First-principles data

Crystal; Theory; z-axis Stark dipole moment [D]
OV⁰ in strained 3C-SiC with ε = (+1.5%, +1.5%, −1%); ΔSCF r²SCAN with Berry-phase dipoles; -0.623